According to DFT-HSE06, Hf on Al's site next to N on O's site in α-Al2O3 (R-3c) (charge +1, spin 1/2, about C1 symmetry, nucleus: O with 4 Al at 1.85 to 2.02 Å, 2.62 Å from the atom with the most spin) has a net p spin on the atom (in its PAW sphere) of 0.038 electrons.

According to DFT-r2SCAN, a vanadium interstitial in AlTa2C (#194) has a magnetic moment of V of 0 μB, a relaxation volume of 12.0 Å³, a shortest V-Al distance of 2.31 Å and a shortest V-Ta distance of 2.64 Å.

At the DFT-r2SCAN level, an In atom (neighbours O at 2.09, 2.12, 2.18, 2.19 and 2.31 Å; H at 2.06 Å; nearest metal Zn at 3.12 Å; 2.06 Å from the defect) at an O vacancy holding one H (charge 0; as H on metal; the missing O was bonded to 1 In and 2 Zn; nearest metals Zn at 1.9 Å, In at 2.2 Å, Zn at 2.2 Å, In at 2.8 Å and Zn at 3.1 Å) in amorphous In-Ga-Zn oxide (In:Ga:Zn = 2:1:3) (remark: not checked against measurements; a learned potential made the glass; it may ionize in a larger cell; this method's Ga and In couplings were 30 to 70% too small in two measured radicals; the isotropic part lacks core polarization; this form is never the stable one in HSE06) shows an isotropic ¹¹⁵In hyperfine coupling of 65.9 MHz, a principal ¹¹⁵In hyperfine value (smallest in size) of 58.8 MHz, a principal ¹¹⁵In hyperfine value (middle in size) of 59.9 MHz and a principal ¹¹⁵In hyperfine value (largest in size) of 78.9 MHz.

According to DFT-PBEsol, adsorbed atomic Br on the (111) surface of Cu (Fm-3m) (unreconstructed, with the A step (close-packed, with a square microfacet), on the vicinal (557) surface with terraces 12.4 Å wide, one Br per 7.6 Å of step, with Br at the step, in an fcc hollow, bonded to 1 Cu of the step's edge and 2 Cu of the terrace) has a height above the unrelaxed step edge of 1.95 Å, an offset from the unrelaxed step edge towards the lower terrace of -1.29 Å and a shortest Br-Cu distance of 2.42 Å.